Calculated properties

When a free-standing 1.17 nm thick (001) film of TaAs (I41md) (8 atomic layers, unlike faces with the top one Ta-terminated, with 8.4 O atoms/nm² adsorbed in an ordered layer on the top face, 300 K, current along the more conductive in-plane <100> axis) is calculated with PBEsol on rescaled r²SCAN geometries (remark: not checked against measurements; for the clean film: a lower magnetic state may have been missed), the ratio to the clean film's ballistic conductance (along the same crystal direction) is 0.872.
We ran r²SCAN ΔSCF on r²SCAN+rVV10 geometries on a Cl atom (bonded to Ta of the surface; accepting an H bond from O) of reacted HCl (split into Cl (on Ta) and H (on O)) on amorphous Ta2O5 surface with OH at an areal density of 4.7 nm⁻² (coverage 0.79 per nm²) (remark: its lab check passed, but had no case like this; one small patch, and a learned potential made the glass; the surface is metastable, as it has a lower form; other products may be lower) and found that its core-level Cl 2p3/2 binding energy (from the vacuum level of the adsorbate-free surface, calibrated to one measured line) is 202.88 eV.
When the reaction TaBr5* → TaBr4* + Br* on Si-terminated TaSi2(10-12) precovered with 6.5 Br per nm² (1.53 nm² cell) is calculated with r²SCAN+rVV10//rev-vdW-DF2 (remark: the same calculation in rev-vdW-DF2 missed its lab check on clean surfaces' barriers; the clean surface was searched harder than the layer; only an estimate, as no saddle converged; it binds differently on the clean surface), the energy of the transition state less that on the clean surface, both relative to the gas is 3.01 eV.
We ran r2SCAN meta-GGA on P63mc 4H-SiC with 6.25% Mg occupancy of the C sublattice (3.0×10²¹ cm⁻³) (periodic array of neutral dopants, site beside 4 Si (quasi-cubic), at the undoped r2SCAN lattice, site symmetry 1, no spin-orbit coupling) (remark: not checked against measurements; the structure may be peculiar to so small a cell; another form is close in energy, and other methods may prefer it) and found that its dopant scattering potential for holes (rms matrix element times cell volume, between states 1.18 Å⁻¹ apart and 0.60 eV from the band edge) is 72 eV Å³.
When a Ga atom (bonded to 5 O; to 4 O without the defect; 3.73 Å from the defect) at an O vacancy (charge +2; the missing O was bonded to 3 Ga; nearest metals Ga at 2.0 Å, Ga at 2.1 Å, Ga at 2.2 Å, In at 3.2 Å and Ga at 3.7 Å) in a-InGaO (In:Ga = 1:2) is calculated with LAK on r²SCAN geometries (remark: such values missed their lab check; a learned potential made the glass; includes a lasting rearrangement of the glass), the quadrupole coupling C_Q of ⁷¹Ga is 23.4 MHz.
When the reaction SiH4* + I* → SiH3* + HI* on Si-terminated Mo3Si(110) precovered with 5.9 I per nm² (1.35 nm² cell) is calculated with r²SCAN+rVV10//rev-vdW-DF2 (remark: the same calculation in rev-vdW-DF2 missed its lab check on clean surfaces' barriers; the clean surface was searched harder than the layer; it binds differently on the clean surface), the energy of the transition state less that on the clean surface, both relative to the gas is 2.12 eV.
We ran GGA-PBEsol on the band of the bend of OH bonded to Si (mixed with the Si-O stretch of OH bonded to Si; motion of the slab's own bonds; 2 modes per cell) at the reacting site before the step O-H* + Mo(NMe2)4 → O-Mo(NMe2)3* + HNMe2 on hydroxylated α-cristobalite SiO2(101) (single silanols, 4.9 OH/nm²) (1.6 nm² cell) (remark: such values missed their lab check in r2SCAN+rVV10) and found that its harmonic wavenumber (intensity-weighted mean) is 991 cm-1.
We ran DD-PBE0 on HSE06 geometries on the Si_La–Zr_La center in A-lanthanum(III) oxide (charge +1, spin 1/2, about Cs symmetry, nucleus: O with 1 Zr at 2.04 Å and 3 La at 2.42 to 2.47 Å, 2.04 Å from the atom with the most spin, mean of 2 alike) (remark: this charge is never the stable one) and found that its isotropic ¹⁷O hyperfine coupling a is -2.98 MHz, its axial ¹⁷O hyperfine coupling b (A∥ = a + 2b) is -4.57 MHz, its quadrupole coupling eQVzz/h of ¹⁷O is -0.56 MHz and its net spin on the atom (in its Voronoi cell) is 0.061 electrons.
When an O atom (bonded to 1 In and 2 Ga; 3.11 Å from the defect) at an O vacancy holding one H (charge +1; as H on metal; the missing O was bonded to 1 In and 2 Ga; nearest metals Ga at 1.9 Å, In at 2.2 Å, Ga at 2.4 Å, Ga at 2.9 Å and Ga at 3.5 Å) in a-InGaO (In:Ga = 1:1) is calculated with LAK on r²SCAN geometries (remark: such values missed their lab check; a learned potential made the glass), the quadrupole coupling C_Q of ¹⁷O is 3.95 MHz.
When the reaction Si2Cl6* → 2 SiCl3* on Ni-terminated δ-Ni2Si(100) (axes b < a < c) precovered with 13.4 Si per nm² (1.05 nm² cell) is calculated with r²SCAN+rVV10//rev-vdW-DF2 (remark: the same calculation in rev-vdW-DF2 missed its lab check on clean surfaces' barriers; a lower path, on which other bonds change too, may exist; only an estimate, as no saddle converged; it binds differently on the clean surface; the clean surface's value is doubtful), the energy of the transition state less that on the clean surface, both relative to the gas is 1.24 eV.
When interstitial F in a stack of monoclinic HfO2(010) between TiN(001) electrodes with 3.7 extra O per nm² (2.3 Å inside the electrode from interface 1, 9.4×10¹³ per cm²) is calculated with HSE06 hybrid DFT (remark: one site in one model; the defect moves or rebonds away from this site), the Bader charge of the F atom is -0.89 e.
When an extra Ni atom in amorphous GeS2 (charge 0, mean over cells' lowest sites) is calculated with HSE06 on r²SCAN geometries (remark: not checked against measurements; a learned potential made the glass; the guest binds to a flaw of the glass in some cells; the glass settled further in some cells), the solution energy (against a free Ni atom) is -3.97 eV.
When the reaction Mo((CH3)3CN)2Cl2* → Mo((CH3)3CN)2Cl* + Cl* on Mo(110) precovered with 3.4 C2H5 per nm² (1.75 nm² cell) is calculated with harmonic transition-state theory on r²SCAN+rVV10//rev-vdW-DF2 (remark: the same calculation in rev-vdW-DF2 missed its lab check on clean surfaces' barriers; it may split as it lands; the saddle has no imaginary mode on a rigid slab; may be too fast, as any rise to the separated fragments isn't counted), the log10 of the forward rate constant in s⁻¹ (200 °C) is 11.6, the log10 of the forward rate constant in s⁻¹ (300 °C) is 11.7 and the log10 of the forward rate constant in s⁻¹ (400 °C) is 11.8.
We ran RPBE//rev-vdW-DF2 on the reaction ScCp3* → Sc(cyclo[CCHCHCHCH])Cp2* + H* on Al/Sc-terminated Al3Sc(111) precovered with 6.9 H per nm² (2.03 nm² cell) (remark: the surface itself rearranges; the search may have missed a lower arrangement of the layer; only an estimate, as no saddle converged) and found that its activation barrier from the adsorbed reactant is 1.13 eV and its energy of the transition state less that on the clean surface, both relative to the gas is 0.29 eV.
When the reaction Si-H* + Si(OEt)4 → Si-OEt* + SiH(OEt)3 (ligand's swap with surface hydrogen) on Si(100)-(2×1):H (one H per dimer atom) (1.18 nm² cell) is calculated with r²SCAN+rVV10, the Si-O distance at the transition state (a bond that the reaction forms) is 1.77 Å, the Si-H distance at the transition state (a bond that the reaction forms) is 1.59 Å, the Si-H distance at the transition state (a bond that the reaction breaks) is 2.12 Å and the Si-O distance at the transition state (a bond that the reaction breaks) is 1.87 Å.
When InGaZnO4 in the R3m structure with 11.1% Mn occupancy of the Zn positions (dopant density 1.4×10²¹ cm⁻³) (crystal with Ga and Zn in separate layers, periodic array of neutral dopants, at the undoped r2SCAN lattice, no spin-orbit coupling) is calculated with LAK on r²SCAN geometries (remark: not checked against measurements), the dopant scattering potential for electrons (rms matrix element times cell volume, between states 0.73 Å⁻¹ apart and 1.51 eV from the band edge) is 15 eV Å³.
When the Ge_Al–V_Al center in aluminum nitride (charge +1, spin 3/2, about Cs symmetry, nucleus: Al with 4 N at 1.87 to 1.88 Å, 1.88 Å from the atom with the most spin, mean of 2 alike) is calculated with HSE06 hybrid DFT (remark: the sign means little, as η is near 1), the quadrupole coupling eQVzz/h of ²⁷Al is -2.76 MHz and the field-gradient asymmetry η is 0.94.
We ran r²SCAN+rVV10 on a (001)-cut slab of θ-Al2O3 (C2/m) with 4 cationic layers and vacuum on both sides (indexed on a 11.8 × 2.9 × 5.6 Å cell, bare) (remark: not checked against measurements; it may have no barrier to the lower form; only metastable) and found that its mean bond length in cation layer 1 (counted from the face with the higher vacuum level) is 1.840 Å, its mean bond length in cation layer 2 (counted from the face with the higher vacuum level) is 1.837 Å, its mean bond length in cation layer 3 (counted from the face with the higher vacuum level) is 1.842 Å and its mean bond length in cation layer 4 (counted from the face with the higher vacuum level) is 1.855 Å.
When Sr in place of Pb at the 180° domain wall on (110) in tetragonal PbTiO3 (with a and b clamped to SrTiO3, charge 0, defect at (0, 0, 0) of the non-polar parent's cell, one defect per 91 Å² of wall) is calculated with HSE06 on r²SCAN+rVV10 geometries (remark: not checked against measurements), the binding energy to the wall (positive if they attract) is 0.102 eV and the size of its energy difference between the two domains is 0.000 eV.
When dissociation of Al(acac)(CH3)2* into Al(CH3)2* and acac* (acac = acetylacetonate) at Co(0001) (acac: acetylacetonate) is calculated with harmonic transition-state theory on RPBE//rev-vdW-DF2 (remark: a lower path, on which other bonds change too, may exist; only an estimate, as no saddle converged; further bonds break past the saddle), the log10 of the backward rate constant in s⁻¹ (300 °C, per site at unit coverages) is 2.7 and the log10 of the reaction probability per collision from the gas (300 °C) is -32.5.
We ran optB88-vdW//rev-vdW-DF2 on the reaction Rh(EtCp)(chd)* + H* → Rh(chd)* + EtCpH* on Rh(100) (EtCpH: 1-ethylcyclopentadiene, chd: 1,3-cyclohexadiene) (remark: the same calculation in rev-vdW-DF2 missed its lab check; the path may rise further; only an estimate, as no saddle converged) and found that its activation barrier from the separately adsorbed reactants is 0.26 eV.
We ran r2SCAN meta-GGA on B trapped at a vacancy of C in Ti2CN (I41/amd) (B next to 6 Ti) (remark: not checked against measurements; the lone vacancy reconstructs, with one N atom moved from its own site to a site of C) and found that its binding energy of interstitial B to the vacancy (positive if they attract, without zero-point energy) is 3.97 eV and its binding energy of interstitial B to the vacancy (positive if they attract, with zero-point energy) is 4.00 eV.
We ran r2SCAN meta-GGA on interstitial Ar in ceria (CeO2) (Fm-3m) (remark: this charge state isn't settled) and found that its Bader charge of the Ar atom (defect charge -1) is -0.01 e.
We ran r2SCAN meta-GGA on the Ta-O pair (Ta on Ru's site and interstitial O) in ruthenium metal (#194) (96-site supercell) and found that its Ta-O distance (in the most stable configuration found) is 1.94 Å.